Simulation summary

At the r2SCAN+rVV10 level, the band of the symmetric Ge-H stretch of GeH3 bonded to Ge (2 modes per cell) at the reacting site after the step Ge2H6(g) → GeH3* + GeH3* (at the two atoms of one dimer (bare Ge and bare Ge)) on otherwise H-terminated Si(001)-2×1 (lateral cell size 2.4 nm²) (remark: not checked against measurements; this method's intensities are noisy on Si and Ge, and weak ones by twofold or more; the product may have lower forms) shows an IR intensity per cell with the field normal to the surface of 56 km/mol.